Simulation summary

## Sc$_3$SbTe$_3$ (I4$_1$32, #214)
r2SCAN+rVV10 results
remark: without LO-TO splitting
highest Γ-point phonon frequency: 235 cm-1

## PrCoAl$_4$ (Pmma, #51)
r2SCAN + SOC results
remark: The undoped crystal's own electrons and holes change the coefficient by 10 μV/K or more up to 10²¹ per cm³ at 300 K, up to 10²¹ at 600 K and up to 10²¹ at 900 K, and the second set's often at heavier doping and lower temperature too. Those values, of which some even have their sign reversed, hang on the overlap, and on giving electrons and holes the same relaxation time. In the DFT code and without spin-orbit coupling, HSE06 gives these bands no gap
σ/τ (undoped, 300 K): 75 ×10¹⁸ per Ω m s
σ/τ (undoped, 600 K): 80 ×10¹⁸ per Ω m s
σ/τ (undoped, 900 K): 86 ×10¹⁸ per Ω m s

## Nd(ClO$_4$)$_3$ (P6$_3$/m, #176)
r2SCAN meta-GGA results
ε$_s$: 6.3

## CuNiP$_2$O$_7$ (C2, #5)
r2SCAN+U results
E$_{form}$: -1.99 eV atom⁻¹

## NiMn$_4$O$_8$ (C2/m, #12)
r2SCAN+U results
Ni root mean square displacement (1D RMSD) at 0 K: 0.040 Å
Mn root mean square displacement (1D RMSD) at 0 K: 0.038 Å
O root mean square displacement (1D RMSD) at 0 K: 0.051 Å

## Ca$_4$Ti$_4$O$_{11}$ (P1, #1)
r2SCAN+U results
average on-site IFC (Ca): 112 N/m
average on-site IFC (Ti): 309 N/m
average on-site IFC (O): 175 N/m

## ordered Mg$_{0.2}$Cd$_{0.8}$Te (I$\bar{4}$m2, #119), electron carriers
HSE06 + SOC results
S at carrier concentration 1e+18 cm⁻³ and T = 900 K: -372 uV/K
S at carrier concentration 1e+19 cm⁻³ and T = 900 K: -187 uV/K
S at carrier concentration 1e+20 cm⁻³ and T = 900 K: -60 uV/K

## NpTe$_3$ (Cmcm, #63)
r2SCAN+rVV10 results
shortest Te–Te bond length: 3.08 Å
Np–Te nearest-neighbor distance: 3.21 Å

## Li2WO4 (R-3), at 300 K
r2SCAN meta-GGA results
frequency ω at which the normalized cumulative κ$_L$ of 100 nm grains reaches 50%: 41 cm-1
frequency ω at which the normalized cumulative κ$_L$ of 100 nm grains reaches 90%: 186 cm-1

## CuGa$_3$As$_2$Te$_2$ (P$\bar{4}$m2, #115)
r2SCAN meta-GGA results
temperature coefficient of the valence band edge at 300 K (fixed lattice): 0.01 meV/K
zero-point renormalization of the valence band maximum at fixed lattice parameters: 6 meV
fixed-lattice ΔE$_{VBM}$(300 K): 8 meV

## monoclinic GaTe (C2/m, #12), p-type transport
r2SCAN + SOC results
S at carrier concentration 1e+18 cm⁻³ and T = 900 K: 609 uV/K
S at carrier concentration 1e+19 cm⁻³ and T = 900 K: 414 uV/K
S at carrier concentration 1e+20 cm⁻³ and T = 900 K: 220 uV/K
S at carrier concentration 1e+21 cm⁻³ and T = 900 K: 70 uV/K

## cristobalite-type BPO$_4$ (I$\bar{4}$, #82)
r2SCAN meta-GGA results
average on-site IFC (B): 498 N/m
average on-site IFC (P): 1085 N/m
average on-site IFC (O): 453 N/m